Ba5Ag (space group C2/m) by r²SCAN -> resistivity times mean free path along worst axis 181 ×10⁻¹⁶ Ω m²
La2Rh3PtP4 (space group P-4m2) by r²SCAN -> resistivity times mean free path along worst axis 62.4 ×10⁻¹⁶ Ω m²
YSc3Ga4 (space group P4/mmm) by r²SCAN -> resistivity times mean free path along worst axis 19.6 ×10⁻¹⁶ Ω m²
Ga₃Ir₂La₃ (space group Cmcm) by r²SCAN -> resistivity times mean free path along worst axis 22.9 ×10⁻¹⁶ Ω m²